Calculated properties

Compound	Symmetry	Functional	Remark	Energy of mixing from Sc3Pd2Ga4 and Sc3Pd2Al4 in the P-6 structure [meV/atom]
AlGa3Pd2Sc3	P-6	HSE06	doubtful: the cell and its end members may not have kept one structure	31.11